crystal & space group & case & theory & remark & result \\
\hline
a free-standing (110) film of 4 cation layers cut from rutile (P42/mnm) SnO2 & - & 2×1 cell, with 4 HF taken up on each face per 43 Å² cell & r2SCAN+rVV10 & the same calculation in HSE06 missed its lab check; some molecules are loosely bound and turn easily; sensitive to the arrangement of H; the k-mesh can miss a band edge & bulk-referenced ionization potential (average of the two surfaces) 8.89 eV \\
initially clean cubic TaN(100) with 10.4 nm⁻² of N replaced, each by 2 O & - & removal of one surface atom as TaO2(g), cell area 0.77 nm² & RPBE//r2SCAN+rVV10 & not checked against measurements; a rebuilt layer, which a real surface needn't reach; an upper bound; r2SCAN+rVV10's magnetism here may be an artefact; the slab may be too thin; the starting surface has a lower form & removal energy at the easiest site found, with any ligands taken from the surface 4.87 eV \\
polar Pca2₁ ZrO$_{2}$ with cation-site fractions of 3.12% Ga and 3.12% V & - & zero external stress, one special quasi-random Zr$_{30}$GaVO$_{64}$ cell, domain-wall-free switching with interchange of the spacer and polar layers & LDA & the same calculation in r2SCAN+rVV10 missed its lab check; real films switch at far lower fields & E$_{c}$ (intrinsic, max. path slope, forward) 6.7 MV/cm; intrinsic coercive field for backward switching, from the steepest slope of the energy path 6.2 MV/cm \\
otherwise H-terminated Ge(001)-(2×1) & - & reaction SiH2CH3* + H* → SiH2* + CH4(g) (elimination from an adsorbed fragment; the group's CH3 leaves with the other site's H) at the two atoms of one dimer (Ge-SiH2CH3 and Ge-H), surface supercell of 2.56 nm² & r2SCAN+rVV10 & - & zero point energy correction to the activation barrier from the path's start -0.07 eV \\
4H-silicon carbide & P6$_{3}$mc & $\mathrm{F_{C}}$-$\mathrm{v_{C}}$ associate, both on k sites of C, spin moment 0 μB in charge state +1 and 1 μB in charge state 0, metastable in charge state +1 & DD-r2SCAN + one-dimensional multiphonon theory with HSE06 coupling & one vibration describes it poorly; other routes probably dominate; such values missed their lab check badly, and real capture can be far faster & direct multiphonon-emission cross section for valence-band hole capture at 300 K, q = 0 6.6e-24 cm² \\
gaseous InCl(NH2) & - & name: amidochloroindium & binary-encounter-Bethe (BEB) theory on G0W0 levels//ωB97X-D3(BJ) & this method missed its lab check & maximum total electron ionization cross section σ$_{max}$ 10.9 Å² \\
GaSb (gallium antimonide) & - & $\mathrm{Co_{Ga}}$ defect, charge state -1, 3 unpaired electrons, free-carrier scattering neglected & r2SCAN + T-matrix and Boltzmann transport & this method missed its lab check on dopants that give free carriers; the defect's scattering is probably a little low; leaves out scattering by the defect's spin or reorientation & κ$_{ph}$ (T = 300 K, n$_{def}$ = 1 × 10¹⁷ cm⁻³) 36.2 W/(m·K); κ$_{L}$ at 300 K with 1 × 10¹⁸ defects/cm³ 36.1 W/(m·K); k$_{L}$ (300 K, defect conc. 1e19 cm⁻³) 35.3 W/(m·K); κ$_{latt}$(300 K) at a defect concentration of 1×10²⁰ cm⁻³ 29.4 W/(m·K); κ$_{ph}$ (T = 300 K, n$_{def}$ = 1 × 10²¹ cm⁻³) 15.4 W/(m·K) \\
gas-phase dissociative electron attachment e⁻ + MnCp(CO)(OH2) → MnCp(CO)⁻ + H2O & - & - & ωB97M-V//ωB97X-D3(BJ) & not checked against measurements; a ground state's spin is unsure; spin-contaminated & reaction threshold energy from thermochemistry at 0 K -0.20 eV \\
vacuum-separated Hf$_{0.5}$Zr$_{0.5}$O$_{2}$ (111) slab containing 5 cation planes and constructed from the nonpolar orthorhombic structure (space group Pbcn) & - & indexing cell: 4.9 × 5.7 × 5.2 Å, cation order: alternating Hf/Zr planes, HF coverage: 1 per 48 Å² cell on each face & r2SCAN+rVV10 & not checked against measurements; the bare film is only metastable; it may have no barrier to the lower form; sensitive to the arrangement of H; only metastable & ΔIP vs. bare film (bulk VBM reference, mean of both surfaces) 0.27 eV \\
the aqueous conversion of [Ce(C6H5O3)(H2O)6]²⁺ (dodecahedral, doublet, ligand bound by 1 carbonyl O and 1 phenolic O) to [Ce(C6H5O3)(H2O)7]²⁺ (capped square antiprismatic, doublet, ligand bound by 1 carbonyl O and 1 phenolic O) & - & balanced by liquid water; ligand, in any protonation state: maltolate & r2SCAN-D4/SMD//B3LYP-D4 with no outer waters & not checked against measurements; Ce's f orbital was held fixed, which can move it by several kJ/mol & standard Gibbs free energy change at 25 °C 2.5 kJ mol⁻¹ \\
wet chemical oxidation of the Zn-Te bond in ZnTe (cluster model Zn(OH)(H$_{2}$O)$_{2}$-TeH) by aqueous Br$_{2}$ & - & 3 extra explicit H2O, [etchant] = 1 M, multistep oxidation pathway & PBE0-D3(BJ)/SMD//B3LYP-D4 & this method missed its lab check; the change with temperature is unreliable; the metal has fewer neighbors than in many solids, so may react far more easily than its film; the metal may hold too few waters; ωB97M-V's barriers on metals are below measured ones & log10(k$_{Eyring}$/s⁻¹) per bond at 80 °C with 1 mol/L etchant 9.3 \\
Ir (iridium) & Fm-3m & cleavage through a sheet of Os on Ir sites in the (111) plane, Γ_Os = 3.91 nm⁻² (1 per 4 primitive 2D cells), cell charge q = 0, cleaved between atomic planes spaced by 2.22 Å & r²SCAN & this method missed its lab check & E$_{seg}$ per Os atom (bulk → relaxed cleavage surface, negative values weaken cohesion) 0.28 eV; relative change in relaxed work of separation with respect to the pure crystal 3.5 % \\
α-cristobalite SiO$_{2}$(101) surface with 4.9 single silanol groups per nm² & - & C atom (bonded to 3 H and Al; one of 4 alike) of intact adsorbed [AlMe2Cl]2, at a coverage of 0.61/nm² & r2SCAN on r2SCAN+rVV10 geometries & partly dissociated, with a bond stretched by over 18% & ground-state q$_{Bader}$(C) -0.73 e; atoms-in-molecules (AIM) charge on C with the core vacancy present and its charge counted -1.36 e; change in adsorbate Bader electron population from the ground state to the core-hole state (overestimates electron transfer) 0.06; spread of the C 1s initial-state shifts across like atoms (highest minus lowest) 0.55 eV \\
amorphous 3:1:1 indium-gallium-zinc oxide & - & O atom (bonded to 2 In and 1 Ga; 3.52 Å from the defect) at interstitial H (charge -1; as a hydroxyl; nearest metals Zn at 2.3 Å, In at 2.4 Å, In at 2.5 Å, In at 3.0 Å and In at 3.2 Å) & r²SCAN & not checked against measurements; a learned potential made the glass; it may ionize in a larger cell; metals trap two of the electrons, and in HSE06 such forms are almost never as stable as charge +1; without the cell's charged background, about 0.2 eV higher per unit of positive charge; with the core hole its sign may differ & O 1s XPS binding energy shift (initial-state approximation) referenced to the mean of all O sites in the defect-free film -0.48 eV; initial-state O 1s core-level binding energy shift relative to the same atom in the defect-free structure -0.37 eV \\
the reaction Ru(C6H6)(chd)* + O* → Ru(chd)* + cyclo[CH(O)CHCHCHCHCH]* on Ru(0001) precovered with 5.0 O per nm² & - & 1.59 nm² cell, chd: 1,3-cyclohexadiene & rev-vdW-DF2 & this method missed its lab check on clean surfaces' barriers; the clean surface's value is doubtful; only an estimate, as no saddle converged; the clean surface's cell may differ in width & change in transition-state energy from the clean surface, with both energies relative to the gas 0.68 eV \\
GaP (gallium(III) phosphide) & F-43m & Zn on Ga's site at the P core of the 30° Shockley partial, Burgers vector 1/6⟨112⟩, line along ⟨110⟩, glide plane (111), core structure: glide set, with its core atoms paired along the line, one defect per 15.4 Å of line & r²SCAN & this method missed its lab check in Si; includes the potential of a charged line, which depends on the cell & binding energy to the dislocation (positive = attractive) at a Fermi level 0.29 eV above the VBM 0.41 eV; binding energy to the dislocation (positive = attractive) at a Fermi level 1 eV above the VBM 0.41 eV \\
Cl_i in the amorphous HfO$_{2}$ plus amorphous SiO$_{2}$ stack between TiN(001) electrodes, with an excess O areal density of 1.7 nm⁻² & - & 2.3 Å from the electrode's outer plane at interface 1 (with the amorphous HfO2), 8.6×10¹³ per cm² & LAK & one site in one model; the defect moves or rebonds away from this site; includes a wider rearrangement of the stack; not checked against measurements & defect formation energy at the electrode Fermi level, referenced to Cl$_{2}$ molecules -2.29 eV \\
gaseous RhBrCl2 & - & - & ωB97M-V//ωB97X-D3(BJ) & a ground state's spin is unsure & ΔE(singlet → triplet) 5.2 kJ mol⁻¹; energy of the quintet relative to the singlet 30.9 kJ/mol \\
uptake of one C$_{6}$H$_{15}$NO$_{3}$ molecule by [TaO(OH)$_{3}$(H$_{2}$O)$_{2}$](aq) to produce [Ta(C$_{6}$H$_{12}$NO$_{3}$)(OH)$_{2}$](aq) with loss of 4 H$_{2}$O & - & ligand, in any protonation state: triethanolamine & PBE0-D3(BJ)/SMD//B3LYP-D4 with 12 explicit outer waters & not checked against measurements, and ωB97M-V/SMD's mean absolute error on binding constants is 2.5 log units & log K$_{eq}$ at 25 °C 11.0 \\
amorphous 1:3:2 indium-gallium-zinc oxide & - & In atom (neighbours O at 2.08, 2.09, 2.10, 2.17, 2.38 and 2.39 Å; nearest metal Zn at 2.94 Å; 2.59 Å from the defect) at interstitial H (charge +1; as a hydroxyl; nearest metals Zn at 2.3 Å, In at 2.6 Å, Ga at 2.8 Å, Zn at 2.9 Å and Ga at 2.9 Å) & LAK on r2SCAN geometries & such values missed their lab check, which had only other elements; a learned potential made the glass; includes a lasting rearrangement of the glass & ¹¹⁵In quadrupolar coupling constant C_Q -112 MHz; electric field gradient asymmetry parameter 0.55 \\
amorphous ternary oxide containing gallium and zinc in a mole ratio of 5 to 1 & - & O atom (neighbours Ga at 1.95 Å (which has 5 O), Ga at 1.97 Å (5 O), Ga at 2.09 Å (5 O), Zn at 2.21 Å (5 O)), defect-free, melt-quenched sample 1, broadened by 1 eV, energy scale aligned to the experimental peak of ZnO & r2SCAN with a full core hole & not checked against measurements; a learned potential made the glass & maximum cross-section σ$_{max}$ of the 1st of 2 O K-edge absorption peaks 1.20 Mb; maximum cross-section σ$_{max}$ of O K-edge absorption peak 2 of 2 0.85 Mb \\
monoclinic hafnium dioxide & P2$_{1}$/c & $\mathrm{S_{O}}$-$\mathrm{Ta_{Hf}}$ associate, charge -1, spin 1, on the O site with 3 Hf at a mean 2.08 Å, about C1 symmetry, nucleus: Hf with 7 O at 2.06 to 2.25 Å, 3.32 Å from the atom with the most spin & HSE06 & - & Voronoi spin population of the atom 0.017 electrons; d-projected spin magnetization within the atom's PAW sphere 0.015 electrons \\
amorphous 2:3:1 indium-gallium-zinc oxide & - & In atom (bonded to 5 O at 2.06 to 2.22 Å), melt-quench model no. 4, without defects & r²SCAN & such values missed their lab check, which had only other elements; a learned potential made the glass; the sign means little, as η is near 1 & ¹¹⁵In quadrupolar coupling constant C_Q 137 MHz; electric field gradient asymmetry parameter 0.94 \\
the aqueous cleavage of the Si-N bond of Si(NH2)2(OH)-N(SiH3)2 (a cluster model of silicon nitride) by two HF & - & 3 further explicit waters, etchant at 1 mol/L, its parts already together, associative path & ωB97M-V/C-PCM//B3LYP-D4 & this method missed its lab check & relative Gibbs energy of intermediate 3 (adduct, 25 °C, separated reactants = 0) -98.7 kJ mol⁻¹; fourth transition-state free energy with respect to infinitely separated reactants (2 hydrogen transfers, 25 °C) -32.7 kJ mol⁻¹; Gibbs free energy of the fourth intermediate (adduct) relative to the separated reactants at 25 °C -33.8 kJ mol⁻¹; G$_{rel}$ (TS5, H transfer, 25 °C, zero at separated reactants) -25.5 kJ mol⁻¹; Gibbs free energy at 25 °C of adduct intermediate Int5 referenced to the infinitely separated reactants -38.0 kJ mol⁻¹; G$_{rel}$ of the 6th TS (Si–N bond scission, T = 25 °C, zero at separated reactants) -35.3 kJ mol⁻¹ \\